crystal	system	functional	remark	transition-state H–C distance (reacting atoms) [angstrom]	transition-state Ru–O distance (reacting atoms) [angstrom]	transition-state O–H distance (reacting atoms) [angstrom]	d(Ru–C)_TS, shortest of 5 reacting pairs [angstrom]	TS Ru–C distance (reacting, longest of 5) [angstrom]
methylated amorphous SiO2 (a model of SiOCH), with 2.8 Si-CH3 and 1.4 OH per nm²	reaction O-H* + Ru(EtCp)2 → O-Ru(EtCp)* + EtCpH (Ru(EtCp)2 = bis(ethylcyclopentadienyl)ruthenium) at a full inhibitor layer of butyl(dimethylamino)dimethylsilane (bound by SiMe2(nBu)(NMe2) + H* → SiC6H15* + C2H7N; 0.7 per nm²), 1.45 nm² cell	r2SCAN+rVV10	one patch of a glass that a learned potential made; the slab may have a lower form	1.34	2.15	1.28	2.30	3.12